First-principles data

At the PBE level, Ga5AlP4As2 (P3m1) ([11-20] axis strained by +1.6%, remaining dimensions unchanged) (remark: doubtful) shows an average electron effective mass of 0.23 m_0. At the LDA (VWN) level, KScTi2O6 (Fm-3m) shows an average electron effective mass of 0.54 m_0. According to TASK, Li8HfO6 (R-3) has an average electron effective mass of 1.84 m_0. According to PBE, a free-standing 2D crystal of ordered W0.5Mo0.5Se1.5Te0.5 (uniaxial strain of +1.5% in the sheet plane, transverse to the shortest primitive vector, no Poisson relaxation) has an average electron effective mass of 0.46 m_0. At the rSCAN level, BaSc2ZrO6 (P4/mmm) (keeping the BaAl2ZrO6 lattice) shows an average electron effective mass of 0.61 m_0. According to r2SCAN+D3(BJ), KAg2PS4 (I-42m) (at a pressure of 4 GPa) has an average electron effective mass of 0.89 m_0. According to PBEsol, rock-salt CaSe (Fm-3m) (-0.75% uniaxial strain along [110]) (remark: doubtful) has an average electron effective mass of 0.37 m_0. At the PBE level, YAl3B2N6 (P3m1) (remark: doubtful) shows an average electron effective mass of 1.93 m_0. According to LDA, ZrCoBi (F-43m) (+1.5% isotropic strain within the (110) plane) (remark: doubtful) has an average electron effective mass of 1.69 m_0. According to SCAN, Au3TaS2Te2 (Cmm2) (-1.6% isotropic strain within the (010) plane) has an average electron effective mass of 0.24 m_0. At the PBE level, HfZrO4 (P-421m) (remark: doubtful) shows an average electron effective mass of 0.89 m_0. According to LDA, ScGa2AlO6 (Cm) (+1.5% isotropic strain within the (100) plane) has an average electron effective mass of 0.34 m_0. According to r2SCAN, delafossite CuAlO2 (R-3m) (-1.6% isotropic strain within the (0001) plane) has an average electron effective mass of 0.72 m_0. According to PBEsol, GaAl2B3N6 (Cm) has an average electron effective mass of 0.60 m_0. According to PBE, Li2TeO3 (Cc) has an average electron effective mass of 0.96 m_0. At the WC level, In2ClBr (P4/mmm) (remark: doubtful) shows an average electron effective mass of 0.17 m_0. According to PBE, Li8TiGeO8 (Amm2) has an average electron effective mass of 0.97 m_0. At the PBE level, ScIn2GaO6 (R3) (+1% isotropic strain within the (0001) plane) shows an average electron effective mass of 0.26 m_0. According to PBE+D2, B1 LiCl has an average electron effective mass of 0.47 m_0. At the GFN1-xTB (tight binding) level, GeSi2 (P3m1) (uniaxial strain ∥ [0001]: -1%) shows an average electron effective mass of 0.32 m_0. According to PBEsol, SrLa2TiO6 (R32) has an average electron effective mass of 0.97 m_0. At the PBEsol level, ordered Hf0.25Zr0.75O2 (C222) shows an average electron effective mass of 0.62 m_0. According to rev-vdW-DF2, Ga2AlBN4 (P3m1) has an average electron effective mass of 0.29 m_0. At the LAK level, Ge2SiN4 (Cc) (-4.5% isotropic strain within the (010) plane) shows an average electron effective mass of 0.35 m_0. At the r2SCAN level, 2H-Si0.5Ge0.5 shows an average electron effective mass of 0.28 m_0. At the optB88-vdW level, GeSi3C3Sn (C2) (+1.5% biaxial strain in the (001) plane) (remark: doubtful) shows an average electron effective mass of 0.25 m_0. At the r2SCAN+rVV10 level, GaB4N5 (R3m) ((10-10) biaxial strain, ε_∥ = +2%, ε_⊥ = 0) (remark: doubtful) shows an average electron effective mass of 0.50 m_0. At the LDA level, SnPtS4 (P3m1) ((0001) biaxial strain, ε_∥ = +1.6%, ε_⊥ = 0) shows an average electron effective mass of 0.53 m_0. According to PBE, baddeleyite-type HfO2 has an average electron effective mass of 1.44 m_0. At the SCAN level, Bi2ScAlO6 (P4/mmm) shows an average electron effective mass of 0.17 m_0. At the LAK level, ordered MgS0.8Se0.2 (R3m) shows an average electron effective mass of 0.28 m_0. According to PBE, ordered Sr0.5Ca0.5ZrO3 (P4/mmm) has an average electron effective mass of 0.51 m_0.